Computed values

SnGe3 [P3m1], neutral Ge vacancy (next to 1 Ge and 3 Sn), 36-atom cell; DFT-LDA; mean outward NN displacement Δr around the defect -0.458 Å; maximum host-atom displacement 0.497 Å
Zr2Ge2PCl [P4mm]; GGA-PBE (remark: doubtful); density of states within about 0.4 eV of the Fermi energy 0.230 states/eV per atom
S [P3121], substitutional Sb atom (Sb_S), 1-in-27 replacement; AM05; total magnetic moment per cell 1 μ_B; maximum local spin moment 0.723 μ_B
ordered SrZr0.5Ti0.5O3 [I4/m], La replacing Sr (La_Sr), 1-in-6 replacement; TPSS; computed maximum gap around the Fermi energy 3.053 eV; computed energy separation between the highest filled and lowest empty states 0.000 eV
PbSi5C6 [P3m1], B replacing Si (B_Si) (site 3 of 5), 1-in-15 replacement; GGA-PBE; cell parameter a 3.166 Å; length of lattice vector c 15.85 Å; mean distance between the dopant and its 4 nearest neighbours 1.791 Å; volumetric strain based on volume per atom -1.900 %
Ti5Ge3 [P63/mcm], Ta substituting for Ti (8-fold site), 1 in 20; GGA-PBEsol; density of states within about 0.4 eV of the Fermi energy 0.719 states/eV per atom
lanthanum aluminum oxide (LaAlO3) [I4/mcm], neutral F interstitial (F_i), cell size N_atoms = 40; GGA-PBE; maximum host-atom displacement 1.308 Å
indium scandium nitride (InSc2N3) [Immm], (001) surface plane, 9.6 Å thick; WC; computed E_gap 0.7 eV